Simulation summary

| Compound | Space group | Method | Vibrational free energy (50 K) [meV/atom] | Vibrational free energy (100 K) [meV/atom] | Vibrational free energy (200 K) [meV/atom] | Vibrational free energy (298 K) [meV/atom] | Vibrational free energy (600 K) [meV/atom] | Vibrational free energy (1000 K) [meV/atom] |
|---|---|---|---|---|---|---|---|---|
| monoclinic CsNbO3 | #14 | DFT (r2SCAN) | 57 | 53 | 38 | 14 | -96 | -298 |